* a parallel bilayer of H-MoTe2 with its upper layer shifted 5/12 of the cell's long diagonal from AbA AbA stacking, at +2% biaxial strain, sites lettered from the bottom, anions in capitals, AbA BcB is at 1/3: r²SCAN+rVV10 (remark: not checked against measurements) stacking energy relative to AbA BcB 11.81 meV per unit cell, interlayer gap Δz between the interfacial atomic planes 3.593 angstrom, electrostatic potential difference (vacuum above minus vacuum below) -39.4 mV
* stack of two identically oriented 1H-MoSe2 monolayers with no lateral offset, in-plane lattice strained +1% along both axes, site letters run upward, cations lowercase and anions uppercase: r²SCAN+rVV10 (remark: not checked against measurements) stacking energy relative to AbA BcB 74.57 meV per unit cell, interlayer gap Δz between the interfacial atomic planes 3.875 angstrom
* bilayer of H-WSTe (S-W-Te from the bottom) on MoSe2 with its upper layer shifted 1/6 of the cell's long diagonal from AbA AbA stacking, sites lettered from the bottom, anions in capitals, strained to a common lattice, AbA BcB is at 1/3: r²SCAN+rVV10 (remark: not checked against measurements) stacking energy relative to AbA BcB 50.99 meV per unit cell, interlayer gap Δz between the interfacial atomic planes 3.508 angstrom, electrostatic potential difference (vacuum above minus vacuum below) 1418.1 mV
* parallel-stacked bilayer WS2 at the midpoint of the sliding path from AbA BcB to AbA CaC, site letters run upward through the stack, cations lowercase and anions uppercase: rev-vdW-DF2 (remark: not checked against measurements; sensitive to the choice of valence shells) stacking energy relative to AbA BcB 15.34 meV per unit cell, interlayer gap Δz between the interfacial atomic planes 3.164 angstrom